Computed values

Compound, Symmetry, Case, Method, Remark, Mean atomic volume [A^3/atom]
ordered W0.5Mo0.5Se2, #51, +1% biaxial strain parallel to (100), PBE+D3(BJ), -, 20.1
CoNiAl2, P4/mmm, at 8 GPa, MEAM (force field), doubtful: it relaxed to a cell whose proportions differ from the given one's by over 8%, 11.3
CuAu-ordered GaP0.5As0.5, -, -, DFT-PBEsol, -, 21.4
PtNiSi2, #26, uniaxially strained by +2.4% along [010], DFT-r2SCAN, -, 13.6